According to r2SCAN+rVV10, Hf₄Te₅ (space group Pmmn, #59) has a heat of formation of -0.77 eV/atom. At the r2SCAN+rVV10 level, ThSe₂ (thorium(IV) selenide) (space group P3̄m1, #164) shows a mass density of 6.49 g cm⁻³ and an E_coh per atom of 5.81 eV/atom. In the lab, ThSe2 (PbCl2 type, Pnma) shows a density of 8.5 g/cm³ (X-ray density, X-ray diffraction). At the QSGW with the vertex level, Li₄Mg₂SiTe₂ (space group P3̄m1, #164) shows an E_g (QSGW with vertex corrections) of 1.66 eV and a minimum direct band gap from QSGW with vertex corrections of 2.55 eV. At the DFT (r2SCAN) level, Y5Os4Ge10 (space group P4/mbm) shows a shear elastic modulus of 54 GPa and a modulus of elasticity of 141 GPa.